{"compound": "tetragonal LiAlS₂", "space_group": "I4̄2d", "method": "HSE06", "calculated band gap [eV]": 4.6}